crystal, space group, case, method, remark, ΔH_f [eV per atom], experimental value
GaScBN3, P3m1, -, optB88-vdW, doubtful: it includes the strain energy of another functional's geometry, -0.98, -
CaPb, P4/mmm, -, PET-OMat-S (machine-learned potential), -, -0.53, formation enthalpy = -119.7 kJ/mol
Ce2NAs, P3m1, -, SevenNet-l3i5 (machine-learned potential), -, -1.03, -
PbSi2C2Sn, P3m1, -, DFT (PBEsol), -, 0.46, -
Zr2CSi, R-3m, -, PET-OMat-S (machine-learned potential), -, -0.75, -
Ta2WMoSe8, P3m1, -, LAK, doubtful: it includes the strain energy of another functional's geometry, -0.66, -
Sc2InAlO6, P-6m2, -, vdW-DF2, doubtful: it includes the strain energy of another functional's geometry, -3.08, -
Ba2BiTaO6, P21/c, -, DFT (PBEsol), -, -2.54, -
PbZnTe2, P-4m2, -, DFT-LDA, -, -0.17, -
Sc2GaN3, I4/mmm, -, DFT (PBEsol), -, -1.40, -
Zr4S7Se, R3m, -, r2SCAN meta-GGA, -, -1.79, -
Ag3Cu3Sn2, Pm, -, SCAN, doubtful: it includes the strain energy of another functional's geometry, 0.09, -
Pb3GeTe4, P4/mmm, -, WC, doubtful: it includes the strain energy of another functional's geometry, -0.25, -
cadmium(II) telluride (CdTe), -, -, DFT (PBEsol), -, -0.38, formation enthalpy = -102 kJ/mol (293 K)
lithium aluminium chloride (LiAlCl4), -, freestanding sheet, PET-OMAD-S (machine-learned potential), -, -1.67, -
Ge5S3Se7, Cm, -, PBE+D3(BJ), -, -0.22, -